Calculated properties

The band of the O-H stretch of hydrogen-bonded OH bonded to Si (one mode per cell) at the reacting site after the step O-Ru(C5H5)* + H2O + H2O → O-Ru(OH)* + CpH + H2O (earlier: RuCp2 binds at O-H and loses Cp as CpH) on α-cristobalite SiO2(101) with 4.9 single silanols per nm² (1.6 nm² cell) was studied in rev-vdW-DF2 (remark: such values missed their lab check in r2SCAN+rVV10; the product may have lower forms), where its harmonic vibrational frequency equals 3157 cm⁻¹.